Simulation summary

Cu2MgSiS4 in I-42m by the Bethe-Salpeter equation for an X-ray absorption spectrum (on r²SCAN's bands) -> σ_abs at the first S K-edge XAS peak (BSE) 0.21 Mb
Ag2InGaS4 in I-4 by the Bethe-Salpeter equation for an X-ray absorption spectrum (on r²SCAN's bands) -> σ_abs at the first S K-edge XAS peak (BSE) 0.23 Mb
BiSbTe2S in R3m by the Bethe-Salpeter equation for an X-ray absorption spectrum (on r²SCAN's bands) -> σ_abs at the first S K-edge XAS peak (BSE) 0.50 Mb
Li2S in Fm-3m by the Bethe-Salpeter equation for an X-ray absorption spectrum (on r²SCAN's bands) -> σ_abs at the first S K-edge XAS peak (BSE) 0.23 Mb